According to r2SCAN, LaPtCuSi2 (I-4m2) has a formation energy from the elements of -0.88 eV/atom.